Calculated properties

compound, method, remark, result
Fm-3m BaTe(100) on Cmc21 Bi2SiO5(100), r2SCAN+rVV10, -, minimum distance across the interface d_min 2.62 Å
fcc Al (111) on an orthorhombic YAlO3 (100) substrate, r2SCAN+rVV10 with HSE06 band edges, this method failed a lab check: a barrier's change between two metals on one substrate, Ec − EF at the interface 2.63 eV; EF − Ev at the interface 4.73 eV
"film of hexagonal Zr (10-11) on rhombohedral NaRhO2 (10-14), coincidence cell 3", r2SCAN+rVV10, this method failed a lab check: work of separation, ideal work of separation 4.11 J/m2
tetragonal CoPt (001) on an orthorhombic SiSe2 (010) substrate, r2SCAN+rVV10 with HSE06 band edges, this method failed a lab check: a barrier's change between two metals on one substrate, Ec − EF at the interface 1.64 eV; EF − Ev at the interface 1.01 eV
orthorhombic Ag3PS4 (010) grown on hexagonal ZnS (10-10) [4H polytype], r2SCAN+rVV10 with HSE06 band edges, -, VBM of Ag3PS4 relative to ZnS 0.443 eV; CBM of Ag3PS4 relative to ZnS -0.703 eV
P42/mnm SnO2(101) on Pnna BiTaO4(010), r2SCAN+rVV10 with HSE06 band edges, -, VBM of SnO2 relative to BiTaO4 -0.360 eV; CBM of SnO2 relative to BiTaO4 -1.72 eV
film of orthorhombic PdGe (011) on α-BiTaO4 (010), r2SCAN+rVV10, this method failed a lab check: work of separation, ideal work of separation 0.890 J/m2
Zr3Ti on amorphous Al2O3, r2SCAN with HSE06 band edges, a learned potential made the glass; doubtful, EF − Ev at the interface 4.68 eV
film of cubic Cu3Au (100) on cubic TiC (100), r2SCAN+rVV10, -, ideal work of separation 2.85 J/m2; minimum distance across the interface d_min 1.94 Å; contact potential difference Φ(Cu3Au) − Φ(TiC) -0.167 eV
orthorhombic Si2CN4 (100) grown on orthorhombic ScAlN2 (110) [wurtzite (10-10)], r2SCAN+rVV10 with HSE06 band edges, -, VBM of Si2CN4 relative to ScAlN2 -0.817 eV; CBM of Si2CN4 relative to ScAlN2 0.742 eV
film of fcc Au (111) on cubic Cu3TaS4 (110), r2SCAN+rVV10, this method failed a lab check: work of separation, ideal work of separation 0.923 J/m2
TiSi2/CdSe (000-1), r2SCAN, -, specific interfacial energy 0.757 J/m2